{"compound": "WIrO4", "space_group": "Cmmm", "system": "In substituting for W, 1 in 4", "method": "DFT-PBE", "lattice parameter a [Å]": 6.572, "b [Å]": 6.662, "lattice constant c [Å]": 3.160, "doped-site bond distance d_avg, averaged over the 6 nearest neighbours [Å]": 2.176, "atomic volume change ΔΩ/Ω_0 [%]": 1.704}
{"compound": "AsGa₅In₃P₆Sb", "space_group": "Cm", "method": "DFT-PBE", "ρ_calc [g/cc]": 4.592, "⟨d_NN⟩ [Å]": 2.457, "lattice parameter a [Å]": 26.89, "b [Å]": 4.093, "lattice constant c [Å]": 7.100, "conventional unit-cell parameter β [degrees]": 95.52}
{"compound": "GeSi₃Sn₂", "space_group": "I4̄m2", "method": "GLLB-SC", "orientationally averaged effective hole mass (harmonic average) [m0]": 0.117}
{"compound": "Cd4Se3Te", "space_group": "Pmm2", "method": "DFT-PBEsol", "lattice parameter a [Å]": 4.370, "b [Å]": 8.740, "lattice constant c [Å]": 6.153, "ρ_calc [g/cc]": 5.753, "⟨d_NN⟩ [Å]": 2.651, "average distance d_avg from Se to the 4 nearest atoms [Å]": 2.640}